compound & case & theory & remark & In 3d BE shift vs. mean In BE of the defect-free film [eV] \\
\hline
amorphous In-Ga oxide (In:Ga = 3:1) & In atom (neighbours O at 2.07, 2.15, 2.19, 2.29 and 2.32 Å; H at 1.86 Å; nearest metal In at 3.13 Å; 1.86 Å from the defect) at an O vacancy with one H 3.2 Å away (charge -1; as H on metal; the missing O was bonded to 4 In; the metals nearest to the vacant site are In at 1.8 Å, In at 1.8 Å, In at 2.4 Å, In at 3.8 Å and In at 3.8 Å) & HSE06 ΔSCF on r2SCAN geometries & not checked against measurements; a learned potential made the glass; metals trap two of the electrons, and in HSE06 such forms are almost never as stable as charge +1; without the cell's charged background, about 0.2 eV higher per unit of positive charge & -0.47 \\